First-principles data

formula, symmetry, theory, calculated bandgap [eV]
TiCuB, P-3m1, DFT-PBEsol, 0.00
RhPTe, P213, hybrid DFT (HSE06), 1.26